cubic Mg₃HgSe₄ (space group P4̄3m, #215) by r2SCAN -> ΔH_f -1.16 eV per atom